1. YMnCuSb₂ (I4̄m2): HSE06 hybrid DFT (remark: not the ground state) net magnetization 0.84 μB per atom
2. B2 MnPd (Pm3̄m), -3% biaxial strain in the (111) plane: r2SCAN+SOC (remark: not the ground state) net magnetization 2.26 μB per atom